Zn8BS9 in Cm, #8, near configuration by r2SCAN+D3(BJ) (remark: doubtful) -> pairwise interaction energy ΔE_int (positive = repulsive) -0.968 eV